| compound | symmetry | case | method | remark | ²⁷Al Fermi contact coupling A$_{iso}$ [MHz] | ²⁷Al anisotropic hyperfine constant b (A∥ = a + 2b) [MHz] |
|---|---|---|---|---|---|---|
| wurtzite aluminum nitride | P6$_3$mc | pair made of a carbon dopant on a nitrogen site and a carbon dopant on a nitrogen site, charge -1, spin 1/2, about Cs symmetry, nucleus: Al with 3 N at 1.89 to 1.92 Å and 1 C at 1.92 Å, 1.92 Å from the atom with the most spin, mean of 2 alike | PBEsol on HSE06 geometries | the isotropic part lacks core polarization | 10.1 | 4.35 |